ordered Mg0.75Cd0.25S in R-3m | HSEsol, of the electrons alone, at long wavelengths | optical anisotropy Δn 0.008 | RI 2.350